- Cd2Zn4S3Se3 [Pm], In substituting for Zn (site 1 of 4), 1 in 8: r²SCAN+D3(BJ) substitution energy 1.59 eV
- Ag₅O₄PTe [P4/nmm, #129], antimony-on-tellurium substitution (SbTe), 1 out of 4: PET-OMAD-S (machine-learned potential) substitution energy 0.33 eV
- Cd₃HgTe₄ [I-42m, #121], antimony-on-cadmium substitution (SbCd) (site 2 of 2), 1 out of 15: DFT-PBEsol (remark: doubtful) substitution energy 2.06 eV
- GaN₆Sc₅ [C2/m, #12], lead-on-scandium substitution (PbSc) (site 2 of 3), 1 out of 15: PET-OMat-S (machine-learned potential) substitution energy 7.05 eV
- Zn2SiO4-V [Imma], Au substituting for Si, 1 in 4: DFT-r2SCAN substitution energy 11.34 eV
- Ba₂CaMg₃ [P4/mmm, #123], lanthanum-on-calcium substitution (LaCa), 1 out of 4: DFT-PBEsol substitution energy 0.03 eV
- Nb₂Se₆Ti, arsenic-on-selenium substitution (AsSe) (next to 1 Nb and 2 Ti) in a sheet, 1 out of 18: DFT (LDA) (remark: doubtful: it includes the strain energy of another functional's geometry) substitution energy 1.38 eV
- C15 Ni₂Sc, niobium-on-scandium substitution (NbSc), 1 out of 8: LAK (remark: doubtful: it includes the strain energy of another functional's geometry) substitution energy 1.15 eV
- Hf3Ge2 [P4/mbm], Au substituting for Hf (6-fold site), 1 in 18: DFT-HSE06 substitution energy 2.60 eV
- CoSn₂ [I4/mcm, #140], iridium-on-cobalt substitution (IrCo), 1 out of 8: PET-OMat-S (machine-learned potential) substitution energy -0.49 eV
- HfS₆Zr₃ [C2/m, #12], tellurium-on-sulfur substitution (TeS) (site 2 of 2), 1 out of 18: vdW-DF3-opt1 (remark: doubtful: it includes the strain energy of another functional's geometry) substitution energy 1.89 eV
- CdS₈Zn₇ [Pm, #6], mercury-on-zinc substitution (HgZn) (site 4 of 7), 1 out of 14: vdW-DF3-opt1 (remark: doubtful: it includes the strain energy of another functional's geometry) substitution energy 1.55 eV
- Hf₃Rh₂Zr [P4mm, #99], tantalum-on-hafnium substitution (TaHf) (next to 5 Hf, 4 Rh and 4 Zr), 1 out of 12: DFT-r2SCAN substitution energy 0.44 eV
- MgY2Pd3Al4 [P-4m2], Pt substituting for Pd (8-fold site), 1 in 12: MS-PBEl (remark: doubtful: it includes the strain energy of another functional's geometry) substitution energy -0.57 eV
- CdHgZn2Te4 [Pmm2], Al substituting for Zn, 1 in 8: DFT-HSE06 (remark: doubtful: it includes the strain energy of another functional's geometry) substitution energy 1.22 eV
- CdI2-type Te₂Ti, vanadium-on-titanium substitution, 1 out of 9: r²SCAN+D3(BJ) substitution energy 1.15 eV
- SeSn [I4/m, #87], copper-on-tin substitution (CuSn), 1 out of 12: DFT-r2SCAN substitution energy 1.22 eV
- alpha-N₃Rb, cesium-on-rubidium substitution (CsRb), 1 out of 8: DFT-r2SCAN substitution energy 0.02 eV
- Ge₂Ni₂PdPt [P4mm, #99], silicon-on-germanium substitution (SiGe) (next to 4 Ni, 1 Pd and 4 Pt), 1 out of 8: DFT-PBEsol substitution energy -0.80 eV
- La2Pd6B [R-3m], P substituting for B, 1 in 4: DFT-r2SCAN substitution energy -1.33 eV
- Hf5Si3 [P63/mcm], Al substituting for Hf (8-fold site), 1 in 20: PET-OMat-S (machine-learned potential) substitution energy 0.93 eV
- S₃SeZn₄ [P6₃mc, #186], arsenic-on-selenium substitution (AsSe), 1 out of 6: DFT-r2SCAN substitution energy 2.12 eV
- AuBiPd₂ [Fm-3m, #225], silicon-on-bismuth substitution (SiBi), 1 out of 8: DFT-r2SCAN (remark: doubtful) substitution energy -0.55 eV
- C₃Ti₃V [Cmcm, #63], tantalum-on-titanium substitution (Ta_Ti) (site 2 of 2), 1 out of 12: DFT-PBEsol substitution energy 0.03 eV